Computed values

AlIn2As2Sb [Imm2] by DFT-PBE → formation enthalpy -0.2 eV per atom
CdBaOSe [Pm] by DFT (LDA) (remark: doubtful: it includes the strain energy of another functional's geometry) → formation enthalpy -1.6 eV per atom